When TiP [P6<sub>3</sub>/mmc] (spin-orbit: if heavy) is calculated with r2SCAN meta-GGA, the line resistivity at 8 nm linewidth and 300 K (square cross-section, r2SCAN with any spin-orbit coupling correction) is 43.5 μΩ-cm.
When C14 Laves phase Tc<sub>2</sub>Sc [P6<sub>3</sub>/mmc] is calculated with r2SCAN meta-GGA, the crystal density is 7.95 g/cm3, the decomposition energy (negative if stable) is -109 meV/atom, the cohesive energy of the solid is 5.84 eV per atom and the density of states at the Fermi level is 1.04 per eV per atom.